DFT results

When intermetallic Ag8Zn2In (space group No. 12) is calculated with DFT (r2SCAN), the Drude plasma frequency is 7.76 eV, the root-mean-square Fermi velocity is 12.5 ×10⁵ m/s, the ρ0 × λ is 10.5 ×10⁻¹⁶ Ω m², the min. plasma freq. is 7.30 eV, the Drude plasma energy (maximum over directions) is 8.21 eV and the ρ0λ along the best axis is 9.56 ×10⁻¹⁶ Ω m². We ran DFT (r2SCAN) on AuGe13Si17P (space group No. 6) and found that its Drude plasma frequency is 1.31 eV, its root-mean-square Fermi velocity is 4.33 ×10⁵ m/s, its ρ0 × λ is 133 ×10⁻¹⁶ Ω m², its min. plasma freq. is 0.17 eV, its Drude plasma energy (maximum over directions) is 2.15 eV and its ρ0λ along the best axis is 50.7 ×10⁻¹⁶ Ω m². We ran r²SCAN+rVV10 on IrNb3S8 (space group C2/c) and found that its Drude plasma frequency is 2.05 eV, its root-mean-square Fermi velocity is 3.11 ×10⁵ m/s, its ρ0 × λ is 37.5 ×10⁻¹⁶ Ω m², its min. plasma freq. is 0.74 eV, its Drude plasma energy (maximum over directions) is 2.57 eV and its ρ0λ along the best axis is 25.4 ×10⁻¹⁶ Ω m². When La2Pd6GaSi (space group Pmmn) is calculated with DFT (r2SCAN), the Drude plasma frequency is 3.15 eV, the root-mean-square Fermi velocity is 3.89 ×10⁵ m/s, the ρ0 × λ is 20.6 ×10⁻¹⁶ Ω m², the min. plasma freq. is 2.85 eV, the Drude plasma energy (maximum over directions) is 3.54 eV and the ρ0λ along the best axis is 17.2 ×10⁻¹⁶ Ω m². We ran DFT (r2SCAN) on the scandium magnesium telluride Sc6MgTe2 (space group No. 189) and found that its Drude plasma frequency is 2.23 eV, its root-mean-square Fermi velocity is 2.37 ×10⁵ m/s, its ρ0 × λ is 25.0 ×10⁻¹⁶ Ω m², its min. plasma freq. is 1.48 eV, its Drude plasma energy (maximum over directions) is 3.25 eV and its ρ0λ along the best axis is 12.4 ×10⁻¹⁶ Ω m². When BaRu4B4 (space group P42/n) is calculated with DFT (r2SCAN), the Drude plasma frequency is 2.20 eV, the root-mean-square Fermi velocity is 1.85 ×10⁵ m/s, the ρ0 × λ is 21.0 ×10⁻¹⁶ Ω m², the min. plasma freq. is 2.04 eV, the Drude plasma energy (maximum over directions) is 2.49 eV and the ρ0λ along the best axis is 16.9 ×10⁻¹⁶ Ω m². When intermetallic Mn2NbAl (space group No. 123) is calculated with DFT (r2SCAN), the Drude plasma frequency is 4.24 eV, the root-mean-square Fermi velocity is 4.33 ×10⁵ m/s, the ρ0 × λ is 12.8 ×10⁻¹⁶ Ω m², the min. plasma freq. is 3.77 eV, the Drude plasma energy (maximum over directions) is 5.04 eV and the ρ0λ along the best axis is 9.58 ×10⁻¹⁶ Ω m². When intermetallic Zr2Cu2In (space group No. 136) is calculated with DFT (r2SCAN), the Drude plasma frequency is 1.81 eV, the root-mean-square Fermi velocity is 2.41 ×10⁵ m/s, the ρ0 × λ is 40.7 ×10⁻¹⁶ Ω m², the min. plasma freq. is 1.77 eV, the Drude plasma energy (maximum over directions) is 1.83 eV and the ρ0λ along the best axis is 38.5 ×10⁻¹⁶ Ω m². When LaYS2 (space group R-3m) is calculated with DFT (r2SCAN), the Drude plasma frequency is 5.49 eV, the root-mean-square Fermi velocity is 7.53 ×10⁵ m/s, the ρ0 × λ is 13.0 ×10⁻¹⁶ Ω m², the min. plasma freq. is 5.46 eV, the Drude plasma energy (maximum over directions) is 5.55 eV and the ρ0λ along the best axis is 12.4 ×10⁻¹⁶ Ω m². When Hf2GeSb (space group No. 194) is calculated with DFT (r2SCAN), the Drude plasma frequency is 3.87 eV, the root-mean-square Fermi velocity is 4.81 ×10⁵ m/s, the ρ0 × λ is 16.7 ×10⁻¹⁶ Ω m², the min. plasma freq. is 2.16 eV, the Drude plasma energy (maximum over directions) is 4.48 eV and the ρ0λ along the best axis is 12.4 ×10⁻¹⁶ Ω m². We ran DFT (r2SCAN) on Y2Zn3Ge (space group Pmm2) and found that its Drude plasma frequency is 4.28 eV, its root-mean-square Fermi velocity is 5.28 ×10⁵ m/s, its ρ0 × λ is 15.1 ×10⁻¹⁶ Ω m², its min. plasma freq. is 3.56 eV, its Drude plasma energy (maximum over directions) is 4.84 eV and its ρ0λ along the best axis is 11.2 ×10⁻¹⁶ Ω m². We ran DFT (r2SCAN) on intermetallic SrCa2Ag2Sn2 (space group No. 166) and found that its Drude plasma frequency is 1.15 eV, its root-mean-square Fermi velocity is 3.33 ×10⁵ m/s, its ρ0 × λ is 132 ×10⁻¹⁶ Ω m², its min. plasma freq. is 1.04 eV, its Drude plasma energy (maximum over directions) is 1.21 eV and its ρ0λ along the best axis is 124 ×10⁻¹⁶ Ω m². When the titanium cobalt gallium boride Ti2Co5GaB2 (space group No. 127) is calculated with DFT (r2SCAN), the Drude plasma frequency is 2.79 eV, the root-mean-square Fermi velocity is 2.77 ×10⁵ m/s, the ρ0 × λ is 19.7 ×10⁻¹⁶ Ω m², the min. plasma freq. is 1.60 eV, the Drude plasma energy (maximum over directions) is 4.28 eV and the ρ0λ along the best axis is 9.46 ×10⁻¹⁶ Ω m². When Y4BiSe3 (space group Cmmm) is calculated with r²SCAN+rVV10, the Drude plasma frequency is 3.56 eV, the root-mean-square Fermi velocity is 5.51 ×10⁵ m/s, the ρ0 × λ is 22.5 ×10⁻¹⁶ Ω m², the min. plasma freq. is 3.23 eV, the Drude plasma energy (maximum over directions) is 3.77 eV and the ρ0λ along the best axis is 19.7 ×10⁻¹⁶ Ω m². When Mg2Pd4CuSb (space group R-3m) is calculated with DFT (r2SCAN), the Drude plasma frequency is 4.91 eV, the root-mean-square Fermi velocity is 6.64 ×10⁵ m/s, the ρ0 × λ is 14.1 ×10⁻¹⁶ Ω m², the min. plasma freq. is 3.55 eV, the Drude plasma energy (maximum over directions) is 5.47 eV and the ρ0λ along the best axis is 11.7 ×10⁻¹⁶ Ω m². We ran DFT (r2SCAN) on Hf2NiB2 (space group Cmmm) and found that its Drude plasma frequency is 3.85 eV, its root-mean-square Fermi velocity is 4.12 ×10⁵ m/s, its ρ0 × λ is 14.5 ×10⁻¹⁶ Ω m², its min. plasma freq. is 2.23 eV, its Drude plasma energy (maximum over directions) is 4.81 eV and its ρ0λ along the best axis is 9.72 ×10⁻¹⁶ Ω m². We ran DFT (r2SCAN) on intermetallic LaPt5 (space group No. 191) and found that its Drude plasma frequency is 4.85 eV, its root-mean-square Fermi velocity is 5.06 ×10⁵ m/s, its ρ0 × λ is 11.1 ×10⁻¹⁶ Ω m², its min. plasma freq. is 4.13 eV, its Drude plasma energy (maximum over directions) is 6.03 eV and its ρ0λ along the best axis is 7.29 ×10⁻¹⁶ Ω m². We ran DFT (r2SCAN) on La2Ni4SbAs3 (space group No. 115) and found that its Drude plasma frequency is 3.46 eV, its root-mean-square Fermi velocity is 4.47 ×10⁵ m/s, its ρ0 × λ is 19.6 ×10⁻¹⁶ Ω m², its min. plasma freq. is 2.75 eV, its Drude plasma energy (maximum over directions) is 3.77 eV and its ρ0λ along the best axis is 16.1 ×10⁻¹⁶ Ω m². We ran DFT (r2SCAN) on PdSnTe (space group Pbca) and found that its Drude plasma frequency is 1.36 eV, its root-mean-square Fermi velocity is 3.02 ×10⁵ m/s, its ρ0 × λ is 97.3 ×10⁻¹⁶ Ω m², its min. plasma freq. is 1.31 eV, its Drude plasma energy (maximum over directions) is 1.42 eV and its ρ0λ along the best axis is 78.4 ×10⁻¹⁶ Ω m². When intermetallic Nb2Mn3Ir (space group No. 12) is calculated with DFT (r2SCAN), the Drude plasma frequency is 1.89 eV, the root-mean-square Fermi velocity is 1.49 ×10⁵ m/s, the ρ0 × λ is 22.3 ×10⁻¹⁶ Ω m², the min. plasma freq. is 1.84 eV, the Drude plasma energy (maximum over directions) is 1.99 eV and the ρ0λ along the best axis is 20.5 ×10⁻¹⁶ Ω m². We ran DFT (r2SCAN) on the copper palladium germanide Cu2PdGe (space group No. 119) and found that its Drude plasma frequency is 6.81 eV, its root-mean-square Fermi velocity is 7.71 ×10⁵ m/s, its ρ0 × λ is 8.46 ×10⁻¹⁶ Ω m², its min. plasma freq. is 6.66 eV, its Drude plasma energy (maximum over directions) is 7.10 eV and its ρ0λ along the best axis is 8.19 ×10⁻¹⁶ Ω m². We ran DFT (r2SCAN) on CrRh2Au (space group P4/mmm) and found that its Drude plasma frequency is 5.18 eV, its root-mean-square Fermi velocity is 4.35 ×10⁵ m/s, its ρ0 × λ is 8.45 ×10⁻¹⁶ Ω m², its min. plasma freq. is 3.39 eV, its Drude plasma energy (maximum over directions) is 5.87 eV and its ρ0λ along the best axis is 6.74 ×10⁻¹⁶ Ω m². When the zirconium manganese selenide Zr6MnSe2 (space group No. 189) is calculated with DFT (r2SCAN), the Drude plasma frequency is 2.62 eV, the root-mean-square Fermi velocity is 2.86 ×10⁵ m/s, the ρ0 × λ is 22.6 ×10⁻¹⁶ Ω m², the min. plasma freq. is 1.84 eV, the Drude plasma energy (maximum over directions) is 3.72 eV and the ρ0λ along the best axis is 12.0 ×10⁻¹⁶ Ω m². When ErHCl (space group No. 166) is calculated with r²SCAN+rVV10, the Drude plasma frequency is 1.62 eV, the root-mean-square Fermi velocity is 3.27 ×10⁵ m/s, the ρ0 × λ is 75.0 ×10⁻¹⁶ Ω m², the min. plasma freq. is 0.43 eV, the Drude plasma energy (maximum over directions) is 1.96 eV and the ρ0λ along the best axis is 53.1 ×10⁻¹⁶ Ω m².